DFT results

A nearest-neighbor Al_B–O_N pair in hexagonal BN (at the measured lattice, charge 0, spin 1/2, about Cs symmetry, nucleus: N with 3 B at 1.44 to 1.47 Å, 1.47 Å from the atom with the most spin, mean of 2 alike) was studied in HSE, where its isotropic ¹⁴N hyperfine coupling a equals 10.7 MHz, its axial ¹⁴N hyperfine coupling b (A∥ = a + 2b) equals 2.74 MHz, its quadrupole coupling eQVzz/h of ¹⁴N equals -0.54 MHz, its field-gradient asymmetry η equals 0.80, its net spin on the atom (in its Voronoi cell) equals 0.055 electrons and its net s spin on the atom (in its PAW sphere) equals 0.004 electrons.

Within r2SCAN on HSE06 geometries, the point defect Ag_Ga in GaN (charge -1, spin 1/2, about C3v symmetry, nucleus: N with 3 Ga at 1.92 to 1.93 Å and 1 Ag at 2.14 Å, with the most spin) (remark: in a test radical the isotropic part was over 25% off the all-electron value) is found to have an isotropic ¹⁴N hyperfine coupling a of 39.2 MHz and an axial ¹⁴N hyperfine coupling b (A∥ = a + 2b) of 18.6 MHz.

Within HSE, a nearest-neighbor N_O–Cu_i pair in α-Al2O3 (space group R-3c) (charge -1, spin 1/2, about C1 symmetry, nucleus: N with 4 Al at 1.86 to 2.01 Å and 1 Cu at 1.93 Å, part of the defect, 3.79 Å from the atom with the most spin) (remark: this charge is never the stable one) is found to have an isotropic ¹⁴N hyperfine coupling a of 4.43 MHz, an axial ¹⁴N hyperfine coupling b (A∥ = a + 2b) of 0.62 MHz, a quadrupole coupling eQVzz/h of ¹⁴N of -0.54 MHz, a field-gradient asymmetry η of 0.86, a net spin on the atom (in its Voronoi cell) of 0.007 electrons and a net s spin on the atom (in its PAW sphere) of 0.001 electrons.

A nearest-neighbor Be_Al–V_N pair in AlN (charge +1, spin 1/2, about Cs symmetry, nucleus: N with 4 Al at 1.83 to 1.93 Å, 3.13 Å from the atom with the most spin, mean of 2 alike) was studied in PBEsol on HSE06 geometries, where its isotropic ¹⁴N hyperfine coupling a equals 4.61 MHz, its axial ¹⁴N hyperfine coupling b (A∥ = a + 2b) equals 1.34 MHz, its quadrupole coupling eQVzz/h of ¹⁴N equals 0.40 MHz and its net spin on the atom (in its Voronoi cell) equals 0.027 electrons.

Within PBEsol on HSE06 geometries, the point defect Cr_Si in Si2N2O (space group Cmc2_1) (charge +1, spin 1/2, about C1 symmetry, nucleus: N with 1 Cr at 1.75 Å and 2 Si at 1.77 Å, 1.75 Å from the atom with the most spin) is found to have an isotropic ¹⁴N hyperfine coupling a of -6.68 MHz, an axial ¹⁴N hyperfine coupling b (A∥ = a + 2b) of -2.91 MHz, a quadrupole coupling eQVzz/h of ¹⁴N of 0.36 MHz and a net spin on the atom (in its Voronoi cell) of -0.025 electrons.

Within DD-PBE0 on HSE06 geometries, a nearest-neighbor C_Si–Ge_Si pair in β-Si3N4 (space group P6_3/m) (charge -1, spin 1/2, about C1 symmetry, nucleus: N with 1 C at 1.44 Å and 2 Si at 1.75 to 1.76 Å, 1.44 Å from the atom with the most spin) is found to have an isotropic ¹⁴N hyperfine coupling a of -3.69 MHz, an axial ¹⁴N hyperfine coupling b (A∥ = a + 2b) of 2.89 MHz, a quadrupole coupling eQVzz/h of ¹⁴N of -3.41 MHz and a net spin on the atom (in its Voronoi cell) of 0.055 electrons.

A nearest-neighbor Be_Si–N_C pair in 4H-SiC (4H polytype, charge 0, spin 1/2, on the hexagonal site of C and the hexagonal site of Si, about Cs symmetry, nucleus: N with 3 Si at 1.85 Å and 1 Be at 1.89 Å, part of the defect, 3.25 Å from the atom with the most spin) was studied in r2SCAN on HSE06 geometries (remark: in a test radical the isotropic part was over 25% off the all-electron value), where its isotropic ¹⁴N hyperfine coupling a equals 0.77 MHz and its axial ¹⁴N hyperfine coupling b (A∥ = a + 2b) equals 0.59 MHz.

A nearest-neighbor Al_Hf–N_O pair in ordered Hf0.5Zr0.5O2 (space group Pc) (polar orthorhombic phase, Hf and Zr in alternate (001) planes, charge -1, spin 1/2, on the O site with 2 Hf and 1 Zr at a mean 2.11 Å, about C1 symmetry, nucleus: N with 1 Al at 1.97 Å, 1 Hf at 2.23 Å and 1 Zr at 2.25 Å, part of the defect and with the most spin) was studied in PBEsol on HSE06 geometries (remark: this charge is never the stable one), where its isotropic ¹⁴N hyperfine coupling a equals 18.0 MHz, its axial ¹⁴N hyperfine coupling b (A∥ = a + 2b) equals 34.5 MHz, its quadrupole coupling eQVzz/h of ¹⁴N equals 5.36 MHz and its net spin on the atom (in its Voronoi cell) equals 0.795 electrons.